With r2SCAN+rVV10, we obtain for Ag2MgSnSe4 [I-4] a net spin moment of 0.00 μB/atom. With r2SCAN meta-GGA, we obtain for YTi27V26C54 [P-3m1] a volume per atom of 9.6 Å³ per atom. With r2SCAN meta-GGA, we obtain for a (211) slab of bcc vanadium a WF of 3.94 eV. When V (Im-3m) is measured, the work function is 4.13 eV (thermionic emission). Calculations on Tl2Zn3S4 [C222] with r2SCAN meta-GGA yield a volume per atom of 22.8 Å³ per atom. Calculations on the (11-2) surface of NbTe2I2 [C2/m] with r2SCAN+rVV10 yield a γ_surf of 0.18 J m⁻². With HSEsol, we obtain for TlMg3Cd4Zn8Se16 [P-42m] a mass density of 5.19 g cm⁻³ and a signed distance to the hull of all other phases (positive above) of 49 meV/atom. With r2SCAN meta-GGA, we obtain for Na8Ta9N18 [P-31m] a modulus of rigidity of 85 GPa and a tensile modulus of 211 GPa. With r2SCAN meta-GGA, we obtain for PrPt4Tl [I4/mmm] an E_form of -0.51 eV per atom.